Formula; Symmetry; Functional; V/N [Å³/atom]
HfZr2N3 (hafnium zirconium nitride); P21/m; DFT-HSE06; 11.8
KAgZn2F6; P4/mmm; DFT-HSE06; 13.4